Calculated properties

rutile titanium(IV) oxide (P4₂/mnm, tetragonal), (Ga_Ti + Hᵢ) complex, charge -1, spin 1/2, about C1 symmetry, nucleus: Ti with 6 O at 1.95 to 2.04 Å, with the most spin; HSE06 (remark: hardly checked against measurements for such a metal; much of the isotropic part may be the PAW potential's error; the orbital term is left out, and may be large); principal ⁴⁷Ti hyperfine value (smallest in size): 11.4 MHz; principal ⁴⁷Ti hyperfine value (middle in size): 21.5 MHz; principal ⁴⁷Ti hyperfine value (largest in size): 56.5 MHz; core-polarization part of the isotropic ⁴⁷Ti hyperfine coupling: 47.9 MHz
antiferrodistortive strontium titanium trioxide, Mn_Ti, charge 0, spin 3/2, about C1 symmetry, nucleus: Ti with 6 O at 1.87 to 2.04 Å, 3.87 Å from the atom with the most spin, mean of 3 alike; HSE06 (remark: hardly checked against measurements for such a metal; some of the distortion may be the host's own; its structure isn't quite that of the measured centre); principal ⁴⁷Ti hyperfine value (smallest in size): 0.86 MHz; principal ⁴⁷Ti hyperfine value (middle in size): 0.87 MHz; principal ⁴⁷Ti hyperfine value (largest in size): 1.00 MHz; core-polarization part of the isotropic ⁴⁷Ti hyperfine coupling: 0.01 MHz
β-trisilicon tetranitride, (C_Si + Ti_Si) complex, charge -3, spin 1/2, about C1 symmetry, nucleus: Ti with 4 N at 1.91 to 2.07 Å, part of the defect and with the most spin; HSE06 (remark: transition-metal guests' couplings missed their lab check; much of the isotropic part may be the PAW potential's error; the orbital term is left out, and may be large); principal ⁴⁷Ti hyperfine value (smallest in size): 22.1 MHz; principal ⁴⁷Ti hyperfine value (middle in size): 40.0 MHz; principal ⁴⁷Ti hyperfine value (largest in size): 77.7 MHz; core-polarization part of the isotropic ⁴⁷Ti hyperfine coupling: 57.5 MHz
zinc-blende gallium monoarsenide, Ti_Ga, charge -1, spin 1, about Td symmetry, nucleus: Ti with 4 As at 2.54 Å, part of the defect and with the most spin; HSE06 (remark: transition-metal guests' couplings missed their lab check; much of the isotropic part may be the PAW potential's error; the orbital term is left out, and may be large); principal ⁴⁷Ti hyperfine value (smallest in size): 22.9 MHz; principal ⁴⁷Ti hyperfine value (middle in size): 22.9 MHz; principal ⁴⁷Ti hyperfine value (largest in size): 22.9 MHz; core-polarization part of the isotropic ⁴⁷Ti hyperfine coupling: 44.4 MHz
magnesium monoxide (Fm-3m, cubic), (F_O + Ti_Mg) complex, charge +1, spin 1, about C4v symmetry, nucleus: Ti with 5 O at 2.13 to 2.16 Å and 1 F at 2.24 Å, part of the defect and with the most spin; HSE06 (remark: transition-metal guests' couplings missed their lab check; much of the isotropic part may be the PAW potential's error; the orbital term is left out, and may be large); principal ⁴⁷Ti hyperfine value (smallest in size): 25.8 MHz; principal ⁴⁷Ti hyperfine value (middle in size): 48.4 MHz; principal ⁴⁷Ti hyperfine value (largest in size): 48.4 MHz; core-polarization part of the isotropic ⁴⁷Ti hyperfine coupling: 50.9 MHz
β-Ga2O3 (C2/m), Li on Ga's site next to Ti on Ga's site, charge +1, spin 1, on the Ga site with 4 O at a mean 1.84 Å and the Ga site with 6 O at a mean 2.00 Å, about C1 symmetry, nucleus: Ti with 6 O at 1.75 to 2.21 Å, part of the defect, 4.55 Å from the atom with the most spin; HSE06 (remark: transition-metal guests' couplings missed their lab check); principal ⁴⁷Ti hyperfine value (smallest in size): 0.05 MHz; principal ⁴⁷Ti hyperfine value (middle in size): 0.09 MHz; principal ⁴⁷Ti hyperfine value (largest in size): -0.11 MHz; core-polarization part of the isotropic ⁴⁷Ti hyperfine coupling: -0.03 MHz